Compound & Space group & System & Functional & Photon energy of the first bright exciton (counted from HSE06's gap) [eV] \\
\hline
BaSrZnWO6 & F-43m, #216 & gap: HSE06 & the Bethe-Salpeter equation (on r²SCAN's bands, from HSE06's gap) & 3.84 \\
Bi3SbO7 & P-1, #2 & gap: HSE06 & the Bethe-Salpeter equation (on r²SCAN's bands, from HSE06's gap) & 3.48 \\